V_Si near the fully strained Si0.5Ge0.5/Si(001) heterointerface (0.7 Å into the Si from interface 1, at a site bonded to 1 Ge + 3 Si) was studied in HSE06 hybrid DFT (remark: one site in one model; the defect moves or rebonds away from this site; this method missed its lab check), where its vertical transition level relative to the valence band maximum of Si0.5Ge0.5, q = -1 → -2 equals 0.66 eV, its vertical transition level relative to the valence band maximum of Si0.5Ge0.5, q = -2 → -1 equals 0.29 eV and its ΔQ (-1/-2) equals 4.1 amu^½ Å.